{"compound": "Rb4Au2O", "space_group": "#12", "system": "(010) face, slab thickness = 4.3 Å", "method": "HSE", "average nearest-neighbor distance [Å]": 2.651, "geometric slab thickness excluding atomic radii [Å]": 3.509, "minimum nearest-neighbour distance [Å]": 2.487}
{"compound": "Ti3MoCu2", "space_group": "P4/mmm", "system": "(101) surface, 11.8 Å film", "method": "r²SCAN", "average nearest-neighbor distance [Å]": 2.590, "geometric slab thickness excluding atomic radii [Å]": 10.61, "minimum nearest-neighbour distance [Å]": 2.501}
{"compound": "PbSnS2", "space_group": "C2/m", "system": "(010) surface, 4.1 Å film", "method": "r²SCAN", "average nearest-neighbor distance [Å]": 2.638, "geometric slab thickness excluding atomic radii [Å]": 2.152, "minimum nearest-neighbour distance [Å]": 2.606}
{"compound": "Ru2IrO6", "space_group": "P-3m1", "system": "(0001) surface, 8.2 Å film", "method": "r²SCAN", "average nearest-neighbor distance [Å]": 2.074, "geometric slab thickness excluding atomic radii [Å]": 6.886, "minimum nearest-neighbour distance [Å]": 2.045}
{"compound": "NpSe3", "space_group": "#11", "system": "atomically thin sheet, N = 2 layers", "method": "rVV10", "average nearest-neighbor distance [Å]": 2.658, "vertical height h between the lowest and highest atoms [Å]": 15.77, "mean layer spacing [Å]": 9.406}
{"compound": "SrZnOTe", "space_group": "#186", "system": "(11-20) face, slab thickness = 6.2 Å", "method": "HSE", "average nearest-neighbor distance [Å]": 2.156, "geometric slab thickness excluding atomic radii [Å]": 4.709, "minimum nearest-neighbour distance [Å]": 1.828}
{"compound": "KIrSe2", "space_group": "#166", "system": "(11-20) face, slab thickness = 7.7 Å", "method": "r²SCAN", "average nearest-neighbor distance [Å]": 2.629, "geometric slab thickness excluding atomic radii [Å]": 6.843, "minimum nearest-neighbour distance [Å]": 2.382}
{"compound": "UOSe", "space_group": "#129", "system": "(100) face, slab thickness = 5.7 Å", "method": "GGA-PBEsol", "average nearest-neighbor distance [Å]": 2.421, "geometric slab thickness excluding atomic radii [Å]": 5.132, "minimum nearest-neighbour distance [Å]": 2.112}
{"compound": "TlCuS", "space_group": "#129", "system": "atomically thin sheet, N = 2 layers", "method": "r²SCAN+rVV10", "average nearest-neighbor distance [Å]": 2.612, "vertical height h between the lowest and highest atoms [Å]": 14.06}
{"compound": "RuPt3", "space_group": "P4/mmm", "system": "(110) surface, 5.8 Å film", "method": "r²SCAN", "average nearest-neighbor distance [Å]": 2.667, "geometric slab thickness excluding atomic radii [Å]": 3.833, "minimum nearest-neighbour distance [Å]": 2.625}
{"compound": "InBi", "space_group": "#129", "system": "(101) face, slab thickness = 6.9 Å", "method": "GGA-PBEsol", "average nearest-neighbor distance [Å]": 3.084, "geometric slab thickness excluding atomic radii [Å]": 4.732, "minimum nearest-neighbour distance [Å]": 3.023}
{"compound": "SrCaO2", "space_group": "#123", "system": "(110) face, slab thickness = 12.4 Å", "method": "HSE", "average nearest-neighbor distance [Å]": 2.428, "geometric slab thickness excluding atomic radii [Å]": 10.12, "minimum nearest-neighbour distance [Å]": 2.316}
{"compound": "Hg3S2Se", "space_group": "#9", "system": "(010) face, slab thickness = 6.3 Å", "method": "r²SCAN", "average nearest-neighbor distance [Å]": 2.526, "geometric slab thickness excluding atomic radii [Å]": 4.745, "minimum nearest-neighbour distance [Å]": 2.488}
{"compound": "NbMoGe4", "space_group": "C2/m", "system": "(100) surface, 12.5 Å film", "method": "r²SCAN", "average nearest-neighbor distance [Å]": 2.667, "geometric slab thickness excluding atomic radii [Å]": 10.86, "minimum nearest-neighbour distance [Å]": 2.610}
{"compound": "LiCdInSe3", "space_group": "Cm", "system": "(010) surface, 10.5 Å film", "method": "HSE", "average nearest-neighbor distance [Å]": 2.540, "geometric slab thickness excluding atomic radii [Å]": 8.921, "minimum nearest-neighbour distance [Å]": 2.481}
{"compound": "LiTbSe2", "space_group": "#166", "system": "(10-10) face, slab thickness = 3.5 Å", "method": "GGA-PBEsol", "average nearest-neighbor distance [Å]": 2.578, "geometric slab thickness excluding atomic radii [Å]": 3.475, "minimum nearest-neighbour distance [Å]": 2.403}